DFT results

[GGA-PBEsol] Sn₃S₄Se₂, neutral Se on the S site (site 3 of 4) in a sheet, supercell of 27 atoms (remark: doubtful): ionization energy = 6.08 eV
[r²SCAN] Pt₂SSe₂Te in P3m1, neutral S on the Se site (site 2 of 2), supercell of 24 atoms: average DOS within approximately ±0.4 eV of the Fermi level = 0.244 states/eV per atom
[rSCAN] TiRuO₄ in P4̄2₁m, neutral O vacancy (next to 2 Ru and 1 Ti), supercell of 24 atoms: average DOS within approximately ±0.4 eV of the Fermi level = 0.463 states/eV per atom
[DFT-LDA] 3R-molybdenum diselenide, 2D sheet, 1 ML: electron affinity χ = 4.00 eV
[GGA-PBEsol] sellaite (magnesium fluoride), neutral F vacancy, -2.4% biaxial strain in the (001) plane, 24-atom supercell: total spin moment m_s of the cell = 1 μB, largest atomic spin magnetic moment = 0.044 μB
[LAK] CdI2-type MgI2 in P-3m1, Se substituting for I, 1 in 18: total spin moment m_s of the cell = 1 μB, largest atomic spin magnetic moment = 0.490 μB
[GGA-PBE] silver bifluoride(112̄0) surface in R3̄m, t_film = 5.6 Å: ionization energy = 5.87 eV
[HSE06@PBE] PtGeSe in Pca2₁: calculated VBM–CBM gap = 0.86 eV
[DFT-LDA] TiMoN₂ in P6̄m2: lattice parameter along the a axis = 2.825 angstrom, lattice parameter c = 5.491 angstrom
[PBE+D3(BJ)] WSeTe in P6₃mc, Mo atom occupying a W lattice site, -1.5% biaxial strain in the (0001) plane, 1/8 doping: substitution energy E_sub = -0.50 eV
[DFT-LDA] GeSi₅N₈ in Pm, Al atom occupying a Si lattice site (site 4 of 5), 1 out of 10 (remark: doubtful: it includes the strain energy of another functional's geometry): substitution energy E_sub = 1.54 eV
[PBE+D3(BJ)] TiPt₂Se₆ in P3̄m1, neutral Ti vacancy, pure-element reservoirs, 36-atom supercell: formation energy E_f = 4.80 eV